{"formula": "YCo₃B₂", "sg": "P6/mmm, no. 191", "case": "external pressure of 5 GPa", "xc": "HSE06 hybrid DFT", "remark": "without LO-TO splitting", "highest zone-center phonon frequency [cm⁻¹]": 614}
{"formula": "TaAgCu₂", "sg": "Fm-3m, no. 225", "xc": "GGA-PBEsol", "lowest optical phonon at the zone centre (negative if imaginary) [cm⁻¹]": 144.4, "electron-phonon coupling constant λ": 0.399, "electrons' mean free path at 300 K [nm]": 6.256}
{"formula": "Pd5Sn", "sg": "C2/m", "xc": "PET-OMat-S (machine-learned potential)", "formation energy [eV per atom]": -0.4}
{"formula": "Ca₂HgO₂Cl₂", "sg": "C2/m, no. 12", "xc": "DFT-LDA", "transverse speed of sound in a polycrystal [km/s]": 2.163, "elastic Debye temperature [K]": 270.5}